First-principles data

When zinc indium tin arsenide (ZnIn2SnAs4) in No. 121 is calculated with DFT-HSE06, the calculated smallest valence-to-conduction band gap at the same k-point is 0.502 eV.